First-principles data

With CCSD(T)//ωB97X-D3(BJ), we obtain for the gas-phase dissociative ionization e⁻ + NEt3 → CH3CH2N(CH2)CH2CH3 + CH3⁺ + 2 e⁻ (parent molecule: triethylamine) a thermochemical threshold at 0 K of 13.18 eV.
With CCSD(T)//ωB97X-D3(BJ), we obtain for the AlCl(OSiH3) + Cl⁺ + 2e⁻ channel in the electron ionization of gas-phase AlCl2(OSiH3) (remark: not checked against measurements) a thermochemical threshold at 0 K of 17.92 eV.
With CCSD(T)//ωB97X-D3(BJ), we obtain for the SiCl2Br + H⁺ + 2e⁻ channel in the electron ionization of gas-phase SiHCl2Br (remark: not checked against measurements) a thermochemical threshold at 0 K of 17.48 eV.
Calculations on the CF3⁻ + SeCl fragmentation channel in DEA to gaseous Se(CF3)Cl with PBE0-D3(BJ)//ωB97X-D3(BJ) (remark: not checked against measurements) yield a thermochemical threshold at 0 K of 0.91 eV.
Calculations on the loss of Cl⁻ from MoCl3Br2 on gas-phase electron attachment to leave neutral MoCl2Br2 with r²SCAN-D4//ωB97X-D3(BJ) (remark: not checked against measurements) yield a thermochemical threshold at 0 K of -1.52 eV.
With r²SCAN-D4//ωB97X-D3(BJ), we obtain for the electron-induced dipolar dissociation of gaseous MoCl4 into Cl⁻ and MoCl3⁺ (remark: not checked against measurements) a thermochemical threshold at 0 K of 8.86 eV.
With ωB97M-V//ωB97X-D3(BJ), we obtain for dissociative electron capture by gaseous GaCl(NH3) to form the GaCl⁻ anion and neutral NH3 (remark: not checked against measurements) a thermochemical threshold at 0 K of 0.22 eV.
Calculations on the gas-phase dissociative ionization e⁻ + B2Br4 → BBr2⁺ + BBr2 + 2 e⁻ (parent molecule: diboron tetrabromide) with PBE0-D3(BJ)//ωB97X-D3(BJ) (remark: not checked against measurements) yield a thermochemical threshold at 0 K of 11.42 eV.
Calculations on dissociative electron capture by gaseous BBr2(SH) to form the BBr2⁻ anion and neutral SH with CCSD(T)//ωB97X-D3(BJ) (remark: not checked against measurements) yield a thermochemical threshold at 0 K of 2.71 eV.
With CCSD(T)//ωB97X-D3(BJ), we obtain for the reaction CFI2(g) + e⁻ → CFI⁺(g) + I(g) + 2e⁻ (remark: not checked against measurements) a thermochemical threshold at 0 K of 10.66 eV.
Calculations on the loss of F⁻ from ClF3 on gas-phase electron attachment to leave neutral ClF2 with B2GP-PLYP-D3(BJ)//ωB97X-D3(BJ) (remark: not checked against measurements) yield a thermochemical threshold at 0 K of -1.50 eV.
With CCSD(T)//ωB97X-D3(BJ), we obtain for the gas-phase ion-pair formation e⁻ + BCl2Br → BCl2⁺ + Br⁻ + e⁻ (remark: not checked against measurements) a thermochemical threshold at 0 K of 8.32 eV.
Calculations on the gas-phase dissociative electron attachment e⁻ + AsH2(OiPr) → AsH(OiPr) + H⁻ with CCSD(T)//ωB97X-D3(BJ) (remark: not checked against measurements) yield a thermochemical threshold at 0 K of 2.22 eV.
Calculations on the reaction CaI2(g) + e⁻ → CaI⁺(g) + I(g) + 2e⁻ with CCSD(T)//ωB97X-D3(BJ) (remark: not checked against measurements) yield a thermochemical threshold at 0 K of 9.66 eV.
With ωB97M-V//ωB97X-D3(BJ), we obtain for the reaction YOCl(g) + e⁻ → YCl⁺(g) + O(g) + 2e⁻ (remark: not checked against measurements) a thermochemical threshold at 0 K of 13.09 eV.
With r²SCAN-D4//ωB97X-D3(BJ), we obtain for the gas-phase dissociative electron attachment e⁻ + SnCl2(OMe2) → SnCl(OMe2)⁻ (as loosely held pieces) + Cl (remark: not checked against measurements) a thermochemical threshold at 0 K of 3.03 eV.
Calculations on the gas-phase dissociative electron attachment e⁻ + NMe2Pr → (CH3)2NCH2CH2 + CH3⁻ (parent molecule: N,N-dimethylpropylamine) with B2GP-PLYP-D3(BJ)//ωB97X-D3(BJ) (remark: not checked against measurements) yield a thermochemical threshold at 0 K of 3.71 eV.
Calculations on the gas-phase dissociative ionization e⁻ + GaMe2(iPr) → GaMe(iPr) + CH3⁺ + 2 e⁻ with B2GP-PLYP-D3(BJ)//ωB97X-D3(BJ) (remark: not checked against measurements) yield a thermochemical threshold at 0 K of 12.92 eV.
With PBE0-D3(BJ)//ωB97X-D3(BJ), we obtain for the gas-phase dissociative electron attachment e⁻ + Ni(CO)2(NCMe) → Ni(CO)2⁻ + MeCN (NCMe: acetonitrile) (remark: not checked against measurements; the double hybrid and the other functionals disagree) a thermochemical threshold at 0 K of 0.34 eV.
With r²SCAN-D4//ωB97X-D3(BJ), we obtain for the AlOCl⁻ + Cl dissociation channel of electron attachment to an isolated AlOCl2 molecule (remark: not checked against measurements) a thermochemical threshold at 0 K of 1.57 eV.
Calculations on the RuO2Br⁻ + Br dissociation channel of electron attachment to an isolated RuO2Br2 molecule with CCSD(T)//ωB97X-D3(BJ) (remark: not checked against measurements; some of this molecule's thresholds have a large triples correction) yield a thermochemical threshold at 0 K of -1.44 eV.
Calculations on the gas-phase ion-pair formation e⁻ + MoCp2Cl → MoCpCl⁺ + Cp⁻ + e⁻ with PBE0-D3(BJ)//ωB97X-D3(BJ) (remark: not checked against measurements) yield a thermochemical threshold at 0 K of 8.26 eV.
With PBE0-D3(BJ)//ωB97X-D3(BJ), we obtain for the gas-phase dissociative electron attachment e⁻ + Ti(NMe2)(OH) → Ti(NMe2) + OH⁻ (remark: not checked against measurements; a ground state's spin is unsure) a thermochemical threshold at 0 K of 3.51 eV.
With B2GP-PLYP-D3(BJ)//ωB97X-D3(BJ), we obtain for the gas-phase dissociative ionization e⁻ + toluene → Ph⁺ + CH3 + 2 e⁻ (remark: this method's mean absolute error is over its lab check's limit) a thermochemical threshold at 0 K of 12.51 eV.
With ωB97M-V//ωB97X-D3(BJ), we obtain for the gas-phase dissociative electron attachment e⁻ + InMe2(SH) → InMe2 + SH⁻ (remark: not checked against measurements) a thermochemical threshold at 0 K of 1.16 eV.
Calculations on the SiHCl + Br⁺ + 2e⁻ channel in the electron ionization of gas-phase SiHClBr with ωB97M-V//ωB97X-D3(BJ) (remark: not checked against measurements) yield a thermochemical threshold at 0 K of 14.18 eV.
With B2GP-PLYP-D3(BJ)//ωB97X-D3(BJ), we obtain for loss of a neutral Mo atom on electron ionization of gaseous Mo(N2) to leave N2⁺ and 2 free electrons (remark: not checked against measurements) a thermochemical threshold at 0 K of 15.58 eV.
Calculations on the gas-phase dissociative electron attachment e⁻ + SiMe3(NHtBu) → SiMe2(NHtBu) + CH3⁻ with r²SCAN-D4//ωB97X-D3(BJ) (remark: not checked against measurements) yield a thermochemical threshold at 0 K of 3.67 eV.
With B2GP-PLYP-D3(BJ)//ωB97X-D3(BJ), we obtain for the gas-phase dissociative ionization e⁻ + GaMe2(O2CH) → GaMe2⁺ + O2CH + 2 e⁻ (remark: not checked against measurements) a thermochemical threshold at 0 K of 11.13 eV.
Calculations on the gas-phase dissociative electron attachment e⁻ + W(tBu)F5 → WF5 + tBu⁻ with PBE0-D3(BJ)//ωB97X-D3(BJ) (remark: not checked against measurements) yield a thermochemical threshold at 0 K of 1.90 eV.
Calculations on the PO + Br⁺ + 2e⁻ channel in the electron ionization of gas-phase POBr with ωB97M-V//ωB97X-D3(BJ) (remark: not checked against measurements) yield a thermochemical threshold at 0 K of 14.76 eV.
With B2GP-PLYP-D3(BJ)//ωB97X-D3(BJ), we obtain for the gas-phase ion-pair formation e⁻ + Ga(CH2Ph)Cl2 → Ga(CH2Ph)Cl⁺ + Cl⁻ + e⁻ (remark: not checked against measurements) a thermochemical threshold at 0 K of 7.48 eV.